CsMg4P2As (P4/mmm) / r2SCAN meta-GGA / unit-cell parameter a: 4.406 angstrom / unit-cell parameter c: 10.66 angstrom